| Compound | Case | Method | Z*(Hf), mean [e] | Z*(O), mean [e] |
|---|---|---|---|---|
| tetragonal HfO2 (P42/nmc) | in-plane cell vectors of the polar phase's (101) plane scaled by 0% biaxial strain, own orientation of lowest energy | r2SCAN+rVV10 | 5.28 | -2.64 |